First-principles data

According to DFT-PBEsol, monoclinic ordered GeS0.5Se1.5 [C2, No. 5] (+2.4% (001) biaxial strain) (remark: doubtful) has a hole effective mass (harmonic mean over directions) of 0.482 m₀. At the DFT-PBEsol level, orthorhombic NaLiGa2Se4 [C2221, No. 20] (uniaxial strain ε = +1.5% along [010]) shows a hole effective mass (harmonic mean over directions) of 0.700 m₀, a strain energy of 0.328 meV atom⁻¹ and a σ_uniaxial (tensile > 0) of 0.281 GPa. At the optB88-vdW level, hexagonal WO2 [P63/mmc, No. 194] shows a hole effective mass (harmonic mean over directions) of 0.459 m₀. At the DFT (r2SCAN) level, a 2D form of PtS2 (biaxial in-plane strain ε = +4%) shows a hole effective mass (harmonic mean over directions) of 0.818 m₀, a strain energy of 41.59 meV atom⁻¹ and an average in-plane stress σ2D (+ tensile, − compressive) of 4.350 N/m. At the r2SCAN+rVV10 level, polar orthorhombic ZrO2 (-2% (001) biaxial strain) (remark: doubtful) shows a hole effective mass (harmonic mean over directions) of 2.401 m₀. According to DFT (LDA), monoclinic Br2Cl3F3 [Cm, No. 8] (uniaxial strain ε = -2.4% along [010]) (remark: doubtful: it relaxed to a cell whose proportions differ from the given one's by over 8%) has a hole effective mass (harmonic mean over directions) of 2.461 m₀, a strain energy of 0.979 meV atom⁻¹ and a σ_uniaxial (tensile > 0) of -0.684 GPa. At the DFT (r2SCAN) level, orthorhombic ordered Ti0.5Zr0.5O2 [Cmmm, No. 65] shows a hole effective mass (harmonic mean over directions) of 1.958 m₀. According to DFT-PBE, monoclinic InGaAl2N4 [Cm, No. 8] (+1% (001) biaxial strain) has a hole effective mass (harmonic mean over directions) of 0.663 m₀, a strain energy of 2.292 meV atom⁻¹ and a direction-averaged in-plane stress σip (positive for tension) of 2.934 GPa. According to DFT-PBE, monoclinic GeSi2N4 [Pm, No. 6] (uniaxial strain ∥ [100]: +1.5%, transverse dimensions constant) (remark: doubtful) has a hole effective mass (harmonic mean over directions) of 1.281 m₀ and a strain energy of 2.586 meV atom⁻¹. At the DFT (r2SCAN) level, CdZnS2 [R3m] (-0.8% uniaxial strain along [0001]) shows a hole effective mass (harmonic mean over directions) of 0.402 m₀, a strain energy of 0.518 meV atom⁻¹ and a σ_uniaxial (tensile > 0) of -0.818 GPa. According to DFT (r2SCAN), trigonal GaB2N2P [P3m1, No. 156] has a hole effective mass (harmonic mean over directions) of 0.357 m₀. According to DFT-PBEsol, BaAlPO3F2 [P-62c] has a hole effective mass (harmonic mean over directions) of 3.239 m₀.